Crystal, Space group, Case, observed, Functional, Remark, Result
Rh2NiS4, "I4_1/amd, #141", "As_S, substitution level 1/16", -, PBEsol, -, density of states within about 0.4 eV of the Fermi level 0.518 states/eV per atom
NbYN2, "Pnma, #62", "V_N^× (next to 2 Nb), 32-atom host supercell, chemical potentials taken from the elemental phases", -, PBEsol, -, defect formation energy 3.2 eV
Ta2ZrMgO8, "P2, #3", "N_O (site 2 of 4), substitution level 1/16", -, N12, -, net spin moment of the cell 0.999 μB; largest spin moment on one atom 0.572 μB
Cs2Al2P2S, C2/m, "(010) surface, 9.9 Å film", -, TM, doubtful: it includes the strain energy of another functional's geometry, surface energy 0.5 J/m²
Sr3Pt8Zn, Cm, -, -, SOGGA11, -, density of states within about 0.4 eV of the Fermi level 0.492 states/eV per atom
Sn2Pd3Ca2, "R3m, #160", -, -, SevenNet-0 (machine-learned potential), -, bulk modulus 64 GPa
Al2WTi3, "P4/mmm, #123", "He_i^×, 24-atom host supercell, chemical potentials taken from the elemental phases", -, LDA, doubtful: it includes the strain energy of another functional's geometry, defect formation energy 2.8 eV
Ga4AuPt3Y2, "P-4m2, #115", "V_Pt^× (4-fold site), calculated in a cell of 30 atoms", -, r²SCAN, -, mean outward shift of the defect site's first shell of neighbours -0.131 Å; largest shift of a host atom 0.141 Å
MgSe2, "C2/m, #12", "(001) facet, 9.7 Å thick film", -, LDA, -, theoretical smallest direct gap 1.280 eV
Sn2Te5, "C2/m, #12", "(010) facet, 8.6 Å thick film", -, PBEsol, -, electron affinity 4.1 eV
Ga3PAs2, "Cc, #9", "(010) facet, 5.9 Å thick film", -, TASK, -, electron affinity 4.4 eV
GeSiO4, "I4_1md, #109", -, -, PBEsol, -, lattice constant a 6.096 Å; lattice constant c 5.576 Å; density 5.280 g/cm³; mean distance to the nearest neighbour 1.791 Å; mean distance from Si to its 6 nearest neighbours 1.805 Å
Al2Sr3Ge4, "C2/m, #12", -, -, r²SCAN, -, lattice constant a 12.75 Å; lattice constant b 4.174 Å; lattice constant c 8.884 Å
Co3Mn, "P-6m2, #187", "Co_Mn^×, calculated in a cell of 36 atoms", -, PBEsol, doubtful, mean outward shift of the defect site's first shell of neighbours 0.003 Å; largest shift of a host atom 0.010 Å
MgTiAu4, Cmmm, "(010) surface, 4.3 Å film", -, MS-PBEl, -, work function 4.6 eV
ZnAuY2, "Fm-3m, #225", "(110) facet, 10.0 Å thick film", -, r²SCAN, -, mean distance to the nearest neighbour 2.949 Å; distance between the film's outermost nuclei 7.706 Å; shortest distance between two atoms 2.904 Å
GaIr2YSi, "P4/nmm, #129", "Lu_Y, substitution level 1/8", -, BEEF-vdW, -, density of states within about 0.4 eV of the Fermi level 0.470 states/eV per atom
chalcopyrite ZnSiP2, "I-42d, #122", "Ru_Zn, Ru doping level: 25%", "undoped ZnSiP2 (chalcopyrite, I-42d): band gap 2.17 eV", r²SCAN+rVV10, -, theoretical widest gap near the Fermi level 0.241 eV; theoretical gap between filled and empty levels 0.000 eV
rhombohedral LaAlO3, R-3c, "Ag substituting for Al, 1 in 8", -, r²SCAN+D3(BJ)-ATM, -, net spin moment of the cell 2 μB; largest spin moment on one atom 0.841 μB
NiPd2, "I4/mmm, #139", "(001) facet, 5.4 Å thick film", -, PBEsol, -, net moment 0.5 μB per atom
TbB2, P6/mmm, -, -, MGGAC, -, net moment 2.1 μB per atom
SnPdSc, "P-62m, #189", -, -, TM, doubtful: it includes the strain energy of another functional's geometry, energy of formation -0.9 eV per atom
CuPdRbF5, "Imma, #74", "V_Pd^×, 32-atom host supercell, chemical potentials taken from the elemental phases", -, vdW-DF2, doubtful: it includes the strain energy of another functional's geometry, defect formation energy 2.3 eV
CuLiRbAs, "P2_1/m, #11", -, -, r²SCAN, -, bulk modulus 25 GPa
Cd4MgSe2Te3, "Cm, #8", "(010) facet, 4.5 Å thick film", -, PBEsol, -, electron affinity 3.5 eV
RhBaF6, "R-3m, #166", -, -, r²SCAN, -, largest spin moment on one atom 0.604 μB
Al8CuPt2Ir, "C222, #21", -, -, r²SCAN-L, -, density of states within about 0.4 eV of the Fermi level 0.412 states/eV per atom
PbTe, -, "(11-20) slab, ca. 11 Å thick, outermost lead exchanged for germanium", -, PBEsol, -, work function 4.6 eV
Sn3Nb2, "Cmce, #64", "(001) facet, 14.2 Å thick film", -, HSE06, -, density of states within about 0.2 eV of the Fermi level 0.453 states/eV per atom
RhZrMg, "Pnma, #62", "(001) facet, 8.2 Å thick film", -, LDA, -, work function 3.6 eV
Sc5As4Se, "Immm, #71", "(010) facet, 8.1 Å thick film", -, PBEsol, -, work function 3.8 eV
IrNi3, P4/mmm, "(110) surface, 9.2 Å film", -, r²SCAN, -, surface energy 2.6 J/m²